Calculated properties

Formula, System, Functional, Remark, Result
α-cristobalite SiO2(101) with 4.9 single silanols per nm², "band of the rock of CH3 bonded to Si (mixed with the antisymmetric Si-C stretch of CH3 bonded to Si; the 2nd highest in wavenumber of 3 such; 2 modes per cell) at the reacting site before the step O-SiMe3* + HfCl4 → O-HfCl3* + SiMe3Cl (earlier: SiMe3(NMe2) binds at O-H and loses NMe2 as HNMe2), 1.6 nm² cell", rev-vdW-DF2, not checked against measurements, "infrared intensity (per cell, field normal to the surface) 0.3 km/mol"
"Si(111), with one OH on each top Si atom", "band of the Si-O stretch of OH bonded to Si (5 modes per cell) at the reacting site before the step O-H* + MoO2Cl2 → O-MoO2Cl* + HCl, 1.2 nm² cell", r2SCAN+rVV10, not checked against measurements; an idealized termination, "infrared intensity (per cell, field normal to the surface) 230 km/mol"
amorphous InGaZnO4 with 6.9 OH per nm², "band of the bend of OH bonded to Ga and In (the 2nd highest in wavenumber of 3 such; one mode per cell) at the reacting site before the step O-H* + O-SiH2(NEt2)* → (O)2SiH2* + HNEt2 (earlier: SiH2(NEt2)2 binds at O-H and loses NEt2 as HNEt2), 1.2 nm² cell", DFT (PBEsol), "not checked against measurements; one small patch, and a learned potential made the glass", "infrared intensity (per cell, field normal to the surface) 6.4 km/mol"
"hydroxylated α-Al2O3(0001), with 15.3 bridging OH per nm²", "band of the rock of CH3 bonded to C (mixed with the twist of CH2 bonded to C and Zn; wag of CH2 bonded to C and Zn; the lower in wavenumber of 2 such; 2 modes per cell) at the reacting site after the step O-SiMe3* + ZnEt2 → O-ZnEt* + SiMe3Et (earlier: SiMe3(NMe2) binds at O-H and loses NMe2 as HNMe2), 1.4 nm² cell", DFT (PBEsol), "not checked against measurements; another conformer than in r2SCAN+rVV10; the product may have lower forms; rough, from few k-points", "infrared intensity (per cell, summed over both in-plane directions) 21 km/mol"
Ru(0001) with a (2×2) O adlayer at quarter-monolayer coverage in hcp hollows, "band of the symmetric C-H stretch of CH3 bonded to O (one mode per cell) at the reacting site after the step MeOH → OMe* + H* (MeOH dissociates at a bond to H), 1.0 nm² cell", r2SCAN+rVV10, not checked against measurements; the product may have lower forms, "infrared intensity (per cell, field normal to the surface) 18 km/mol"
"clean (001) surface of Si0.5Ge0.5, 2×1-reconstructed", "band of the bend of SiH bonded to two Ge and Si (2 modes per cell) at the reacting site after the step SiH4(g) → SiH3* + H* (at the two atoms of one dimer (bare Si and bare Si)), 2.5 nm² cell", r2SCAN+rVV10, not checked against measurements; the product may have lower forms, "infrared intensity (per cell, field normal to the surface) 0.4 km/mol"
Ir(111) (clean), "band of the umbrella of CH3 bonded to C (2 modes per cell) at the reacting site after the step ZnEt* → Zn* + Et* (earlier: ZnEt2 dissociates at its bond to Et), 1.0 nm² cell", DFT (PBEsol), not checked against measurements; the product may have lower forms, "infrared intensity (per cell, field normal to the surface) 0.5 km/mol"
Mo(110) (clean), "band of the symmetric Mo-Si stretch of SiH bonded to four Mo (one mode per cell) at the reacting site after the step SiH2* → SiH* + H* (earlier: SiH4 dissociates at its bond to H, then the fragment gives H to the face), 1.1 nm² cell", DFT (PBEsol), not checked against measurements; the product may have lower forms, "infrared intensity (per cell, field normal to the surface) 0.7 km/mol"